Calculated properties

[r2SCAN+U] LiTi2O4 [Imma]: formation energy per atom = -3.07 eV atom⁻¹
[r2SCAN+rVV10] CoNb3S6 (cobalt niobium sulfide) [P6322, #182]: formation energy per atom = -1.23 eV atom⁻¹
[r2SCAN] SrNi2N2 (strontium nickel nitride) [I41/amd, #141]: formation energy per atom = -0.06 eV atom⁻¹
[r2SCAN] Sc3RhB2 [Cm]: formation energy per atom = -0.76 eV atom⁻¹
[r2SCAN+rVV10] RhC2O5 [P21/c, #14]: formation energy per atom = -1.16 eV atom⁻¹
[r2SCAN] Mn6Zn2CN [P4/mmm, #123]: formation energy per atom = -0.25 eV atom⁻¹
[r2SCAN] MgScAlHfO6 [R3, #146]: formation energy per atom = -3.47 eV atom⁻¹
[r2SCAN+U] FeInHf2O6 [P21/c]: formation energy per atom = -2.89 eV atom⁻¹
[r2SCAN+rVV10] GeRu2O7 [P21/c]: formation energy per atom = -1.31 eV atom⁻¹
[r2SCAN+rVV10] CuNiFeS4 [Imma]: formation energy per atom = -0.47 eV atom⁻¹
[r2SCAN] BaBe4O5 [C2]: formation energy per atom = -2.92 eV atom⁻¹
[r2SCAN+D4] Bi3AsTe3 [P21/m]: formation energy per atom = -0.18 eV atom⁻¹
[r2SCAN+rVV10] NiCoMnMo4B7N7SeS7Cl6 [P-3]: formation energy per atom = -1.19 eV atom⁻¹
[r2SCAN] MgHfVN3 (magnesium hafnium vanadium nitride) [P21/m, #11]: formation energy per atom = -1.51 eV atom⁻¹
[r2SCAN+rVV10] Fe2Au5As3 (iron gold arsenide) [P21/c, #14]: formation energy per atom = 0.00 eV atom⁻¹
[r2SCAN] Ba3NiTe4 (barium nickel telluride) [Pmmm, #47]: formation energy per atom = -1.48 eV atom⁻¹
[r2SCAN] La2O3 (lanthanum oxide) [Pbcn, #60]: formation energy per atom = -3.63 eV atom⁻¹ [observed: La2O3 (A-type, P-3m1): formation enthalpy -1794 kJ/mol]
[r2SCAN+rVV10] Si3ON3Cl [Pca21, #29], non-spin-polarized: formation energy per atom = -1.70 eV atom⁻¹
[r2SCAN] Ag4HfTiO6 [P1], no spin: formation energy per atom = -1.78 eV atom⁻¹
[r2SCAN] SiN2 [Pa-3]: formation energy per atom = -0.63 eV atom⁻¹
[r2SCAN] ZrNb2O5 (zirconium niobium oxide) [P-1, #2]: formation energy per atom = -2.97 eV atom⁻¹
[r2SCAN] Ni-Al-Sn compound Ni3AlSn [P21/c, #14]: formation energy per atom = -0.36 eV atom⁻¹
[r2SCAN+rVV10] Bi6O4(SO4)S4 [P-1], no spin: formation energy per atom = -1.14 eV atom⁻¹
[r2SCAN] Ba-Cr-Fe compound BaCr5Fe3 [C2/m, #12]: formation energy per atom = 0.09 eV atom⁻¹
[r2SCAN] Hf-In-Ga compound Hf3In2Ga [P-1, #2]: formation energy per atom = -0.36 eV atom⁻¹
[r2SCAN+rVV10] Cu5InTe4 (copper indium telluride) [P1, #1]: formation energy per atom = -0.14 eV atom⁻¹
[r2SCAN] La2NbO5 (lanthanum niobium oxide) [C2/m, #12]: formation energy per atom = -3.43 eV atom⁻¹
[r2SCAN+rVV10] Cs-Rb-Pb-Sn compound CsRbPbSn [C2/c, #15]: formation energy per atom = -0.37 eV atom⁻¹
[r2SCAN] MgAl3GeN5 [P21, #4]: formation energy per atom = -1.25 eV atom⁻¹
[r2SCAN] Be2O(CN2) [P-4m2, #115]: formation energy per atom = -1.31 eV atom⁻¹
[r2SCAN] NbW2Mn4B4 (niobium tungsten manganese boride) [I4/mmm, #139]: formation energy per atom = -0.31 eV atom⁻¹
[r2SCAN+U] Pt2CrTiO6 (platinum chromium titanium oxide) [Cmmm, #65]: formation energy per atom = -1.66 eV atom⁻¹